Calculations on PdPt2In6 (space group P-3m1) with r2SCAN meta-GGA yield an average volume per atom of 21.9 A^3/atom.
With PBE+D3 with independent particles and HSE06's gap, we obtain for As3Se4I (space group R3m) (gap: HSE06, wavelength: 589, thickness: 100) a high-frequency dielectric constant ε∞ in the independent-particle approximation of 26.79.